Calculated properties

aqueous [Y(C2H5O7P2)(H2O)6], square antiprismatic, singlet, ligand bound by 2 phosphoryl O, protonated at alcohol O and phosphoryl O; ligand, in any protonation state: 1-hydroxyethane-1,1-diphosphonate by B3LYP-D4/C-PCM with 12 explicit outer waters → mean bond length from Y to the ligand's phosphoryl O 2.303 Å, mean bond length from Y to water 2.435 Å, number of hydrogen bonds donated to the outer waters 7, number of hydrogen bonds accepted from the outer waters 7
gaseous Si(NH2)(OMe)3, name: aminotrimethoxysilane by binary-encounter-Bethe (BEB) theory on G0W0 levels//ωB97X-D3(BJ) (remark: this method missed its lab check) → peak total electron-impact ionization cross section 19.8 Å²
SiH<sub>4</sub>* → SiH<sub>3</sub>* + H* on Si/Ti-terminated Ti<sub>5</sub>Si<sub>3</sub>(0001) by RPBE//rev-vdW-DF2 (remark: not checked against measurements; the program warned about an electronic state) → reaction energy (each species adsorbed separately) -0.98 eV
Al<sub>2</sub>O<sub>3</sub> on (001)-oriented Si, O atom (bonded to 2 Al at 1.70 to 1.71 Å with an angle of 137°; 6.1 Å from the defect's centre; 3.6 Å into the amorphous Al2O3 from the other interface) at an O vacancy (charge 0; 6.7 Å into the amorphous Al2O3 from the interface) in a stack by PBEsol ΔSCF on HSE06 geometries (remark: atoms' shifts narrowly missed their lab check; one small model of the interface; includes a wider rearrangement of the stack) → core-level O 1s binding-energy shift (relative to the mean line inside the amorphous Al2O3 without the defect) -1.67 eV, initial-state part of the O 1s shift (relative to the mean line inside the amorphous Al2O3 without the defect) -1.62 eV, final-state (screening) part of the O 1s shift (relative to the mean line inside the amorphous Al2O3 without the defect) -0.05 eV
a-In-Ga-O (cation ratio In:Ga = 2:1), Ga atom (bonded to 4 O; to 5 O without the defect; 3.38 Å from the defect) at an O vacancy (charge 0; the missing O was bonded to 1 In and 2 Ga; nearest metals In at 1.5 Å, Ga at 1.9 Å, In at 3.2 Å, Ga at 3.2 Å and Ga at 3.4 Å) by DFT-r2SCAN (remark: such values missed their lab check; a learned potential made the glass; includes a lasting rearrangement of the glass; the sign means little, as η is near 1) → quadrupole coupling C_Q of ⁷¹Ga -19.0 MHz, field-gradient asymmetry η 0.99
alpha-Al<sub>2</sub>O<sub>3</sub> in R-3c, No. 167, tantalum at an interstitial site, total magnetic moment 2 μB for q = -1 and 1 μB for q = -2, metastable configuration at q = -2 by DFT-HSE06 (remark: one charge is never the lowest (negative U); the spin is unsure; such values missed their lab check) → relaxation energy (charge -1, from the geometry of charge -2) 1.13 eV, Huang Rhys factor (charge -1, from the geometry of charge -2) 19, effective phonon energy (charge -1, along the -1/-2 configuration coordinate) 47 meV, relaxation energy (charge -2, from the geometry of charge -1) 1.11 eV, Huang Rhys factor (charge -2, from the geometry of charge -1) 19, effective phonon energy (charge -2, along the -1/-2 configuration coordinate) 47 meV
α-cristobalite SiO<sub>2</sub>(101) with a single-silanol density of 4.9 nm⁻², reaction Si-O-H* + LaCp3 → Si-O-La(C5H5)2* + CpH (next cycle's ligand exchange; following O-H* + SiCl4 → O-SiCl3* + HCl and then O-SiCl3* + H2O → O-SiCl2(OH)* + HCl and then O-SiCl2(OH)* + H2O → O-SiCl(OH)2* + HCl and then O-SiCl(OH)2* + H2O → O-Si(OH)3* + HCl; the grafted Si is bonded to one O of the surface), computational cell spanning 1.63 nm^2 by HSE06-D3(BJ)//r²SCAN+rVV10 → lowest unoccupied level of the slab (after the step, with any gaseous product gone, relative to vacuum) -1.51 eV
aminated monoclinic HfO2(001), with 3.8 bridging NH2 and 3.8 bridging OH per nm², reaction N-H* + AlMe3 → N-AlMe2* + CH4 (first ligand exchange), computational cell spanning 1.06 nm^2 by r²SCAN+rVV10 → highest occupied level of the slab (before the step, relative to vacuum) -6.02 eV, lowest unoccupied level of the slab (before the step, relative to vacuum) -1.79 eV, change in the cell's outward dipole (at the transition state, from the surface before the step) -0.06 e Å
adsorbed ZrCl<sub>4</sub> on fluorinated bixbyite-phase Y<sub>2</sub>O<sub>3</sub>(111) with an F density of 9.3 nm⁻², molecular adsorbate, areal density 0.52 nm⁻² by r²SCAN+rVV10 (remark: one of several forms of this termination) → net Bader charge on the adsorbate -0.26 e, vacuum level shift on adsorption 0.80 eV
rock-salt MgO with 2 Y in place of Mg and 1 vacant Mg site in a 16 f.u. cell, most stable configuration found, fully relaxed cell, C2 symmetry by HSE06 on r²SCAN+rVV10 geometries (remark: not checked against measurements) → computed band gap 6.2 eV
cubic Sc2O3 in Ia-3, F on O's site next to Zr on Sc's site, in its lowest form at each charge by DFT-r2SCAN (remark: the supercell may bias an open shell's anisotropy; not checked against measurements) → slope of the formation energy with tensile biaxial strain in the (001) plane (charge -1, Fermi level at the valence band top, minimum over orientations) -130 meV/%, slope of the formation energy with tensile biaxial strain in the (001) plane (charge -1, Fermi level at the valence band top, maximum over orientations) -118 meV/%, slope of the formation energy with tensile strain under uniaxial stress along [110] (charge -1, Fermi level at the valence band top, minimum over orientations) -64 meV/%, slope of the formation energy with tensile strain under uniaxial stress along [110] (charge -1, Fermi level at the valence band top, maximum over orientations) -35 meV/%
a-In-Zn-O (cation ratio In:Zn = 1:3), Zn atom (bonded to 5 O and 1 H; to 5 O without the defect; 2.07 Å from the defect) at an O vacancy holding one H (charge -1; as H on metal; the missing O was bonded to 1 In and 3 Zn; nearest metals Zn at 1.3 Å, In at 2.0 Å, Zn at 2.1 Å, Zn at 2.3 Å and Zn at 3.1 Å) by DFT-r2SCAN (remark: such values missed their lab check; a learned potential made the glass; it may ionize in a larger cell; metals trap two of the electrons, and in HSE06 such forms are almost never as stable as charge +1) → quadrupole coupling C_Q of ⁶⁷Zn 15.7 MHz, field-gradient asymmetry η 0.64